Calculated properties

PET-OMat-S (machine-learned potential) run on ScVC2 (R-3m), (11-20) surface, 9.2 Å film finished: γ_surf = 2.2 J m-2
DFT-LDA run on CdHg2S3 (P3m1), (11-20) surface, 8.5 Å film (remark: doubtful: it includes the strain energy of another functional's geometry) finished: γ_surf = 0.4 J m-2
DFT (PBE) run on C40 NbSi2 (P6222), (0001) surface, 10.9 Å film (remark: doubtful: it includes the strain energy of another functional's geometry) finished: γ_surf = 2.3 J m-2
DFT (PBE) run on Co2HfSi2 (I4/mmm), (100) surface, 3.7 Å film finished: γ_surf = 2.3 J m-2
r2SCAN meta-GGA run on W2CSi(11-20) (P-6m2, No. 187), 5.9 Å film finished: γ_surf = 2.7 J m-2
PET-MAD-S 1.6 (machine-learned potential) run on Zr2Ir (I4/mcm), (101) surface, 10.6 Å film finished: γ_surf = 1.9 J m-2
DFT (PBE) run on anatase hafnia(001), 13.2 Å film finished: γ_surf = 1.2 J m-2
DFT (PBEsol) run on anti-CdI2-type silver(I) oxide(11-20), 6.2 Å film finished: γ_surf = 1.1 J m-2
r2SCAN meta-GGA run on D019 Fe3Ga(0001) (P6_3/mmc, No. 194), 6.2 Å film (remark: doubtful: it includes the strain energy of another functional's geometry) finished: γ_surf = 1.9 J m-2
DFT (PBE) run on TiIrSi2 (Pmn21), (100) surface, 5.9 Å film (remark: doubtful: it includes the strain energy of another functional's geometry) finished: γ_surf = 1.5 J m-2
DFT-LDA run on Si2CGe(010) (Cm, No. 8), 8.5 Å film (remark: doubtful: it includes the strain energy of another functional's geometry) finished: γ_surf = 1.2 J m-2
PET-MAD-S 1.6 (machine-learned potential) run on thallium indium disulfide-II(11-20), 7.7 Å film finished: γ_surf = 0.3 J m-2
r2SCAN meta-GGA run on GaAlS3 (Cc), (010) surface, 6.4 Å film finished: γ_surf = 0.5 J m-2
DFT (PBE) run on TiSi (Cmmm), (100) surface, 16.3 Å film (remark: doubtful: it includes the strain energy of another functional's geometry) finished: γ_surf = 1.4 J m-2
WC run on NbNiSi(110) (F-43m, No. 216), 10.0 Å film (remark: doubtful: it includes the strain energy of another functional's geometry) finished: γ_surf = 2.1 J m-2
DFT-LDA run on AgCuAl(100) (Imm2, No. 44), 9.1 Å film (remark: doubtful: it includes the strain energy of another functional's geometry) finished: γ_surf = 1.7 J m-2